Simulation summary

Formula, Space group, System, Functional, Result
CrCl3 (chromium chloride), -, "sheet, +3% biaxial strain in its plane", HSE06, calculated bandgap 3.97 eV
HfVO4 (hafnium vanadium oxide), "Pc, No. 7", -1.5% biaxial strain in the (010) plane, PBEsol, volume 10.3 Å³ per atom